formula  symmetry  case  functional  calculated band gap [eV]  measured
PtPd6Ag  Fm-3m  -  DFT-HSE06  0.00  -
bismuthinite (Bi<sub>2</sub>S<sub>3</sub>)  Pnma, orthorhombic  (100)-plane biaxial strain: +0.75%  GW (G0W0@r2SCAN)  1.87  unstrained Bi2S3 (Pnma): band gap 1.3 eV (direct)
Nb<sub>2</sub>Ni intermetallic  I4/mcm, tetragonal  (100)-plane biaxial strain: +1.6%  DFT-r2SCAN  0.00  -
MoAs  P-6m2  -3% uniaxial strain along [0001], other dimensions held  DFT-HSE06  0.00  -
Ti<sub>2</sub>Pt<sub>2</sub>InBi intermetallic  I-42d, tetragonal  -  GW (G0W0@PBE)  0.88  -
α-cristobalite-like CO<sub>2</sub>  -  -  GLLB-SC  10.52  -
V2SSeTe2  P3m1  -  BEEF-vdW  0.00  -
BaPt4Mg  F-43m  -  HSE12s+SOC  0.00  -
SnZr<sub>3</sub>STe<sub>7</sub>  P3m1, trigonal  -3.6% biaxial strain parallel to (0001), zero out-of-plane strain  DFT-HSE06  0.00  -
niobium osmium arsenide (NbOsAs)  F-43m, cubic  in the NbOsSb lattice  DFT-HSE06  0.69  -
CdB<sub>2</sub>O<sub>4</sub>  Cccm, orthorhombic  ε_[100] = -1.6%, uniaxial  AM05  3.10  -
YSc2InN4  I4/mmm  +2% uniaxial strain along [110], other dimensions held  evGW0@r2SCAN  1.72  -